Simulation summary

La3Pt5Si [Imma] by r2SCAN → states at the Fermi level 0.48 per eV per atom
Ca4Ag2In [P63/mmc] by r2SCAN → states at the Fermi level 0.68 per eV per atom
TaNbMn [I4mm] by r2SCAN → states at the Fermi level 0.39 per eV per atom
Y8IrCu2 [C2/m] by r2SCAN → states at the Fermi level 0.66 per eV per atom
Lu5Au2Te2 [Cmce] by r²SCAN+rVV10 → states at the Fermi level 0.75 per eV per atom
Nb3Mn8Rh [P3m1] by r2SCAN → states at the Fermi level 0.74 per eV per atom
Y3NiAu [C2/m] by r2SCAN → states at the Fermi level 0.95 per eV per atom
LaNb2Ir2 [I4/mmm] by r2SCAN → states at the Fermi level 0.60 per eV per atom
Mg3Cu8In [R3m] by r2SCAN → states at the Fermi level 0.40 per eV per atom
NiIr3 [I4/mmm] by r2SCAN → states at the Fermi level 0.88 per eV per atom
Fe5Ge3 [C2/c] by r2SCAN → states at the Fermi level 0.50 per eV per atom
Ba3CrN3 [Cmcm] by r2SCAN → states at the Fermi level 0.37 per eV per atom
Y2Pd5Cu5 [Pmmm] by r2SCAN → states at the Fermi level 0.34 per eV per atom
ZrMn3Ni12 [P4/mmm] by r2SCAN → states at the Fermi level 0.44 per eV per atom
TaTe3 [Cmcm] by r²SCAN+rVV10 → states at the Fermi level 0.43 per eV per atom
Ba4Th3PuN8 [R-3m] by r2SCAN → states at the Fermi level 0.010 per eV per atom
La2MgRh3As4 [P-4m2] by r2SCAN → states at the Fermi level 0.37 per eV per atom
La4Ni2Zn3 [C2/m] by r2SCAN → states at the Fermi level 0.79 per eV per atom
ScNbZn4 [F-43m] by r2SCAN → states at the Fermi level 0.32 per eV per atom
GdRhZn [Pnma] by r2SCAN → states at the Fermi level 0.47 per eV per atom
Ba6NiPd2Au [R3] by r2SCAN → states at the Fermi level 0.65 per eV per atom
La2AlSe [Cmcm] by r²SCAN+rVV10 → states at the Fermi level 0.59 per eV per atom
Mn4Pd5Pt4 [I4/m] by r2SCAN → states at the Fermi level 0.59 per eV per atom
Sc4SnSe3 [I4/mmm] by r2SCAN → states at the Fermi level 0.44 per eV per atom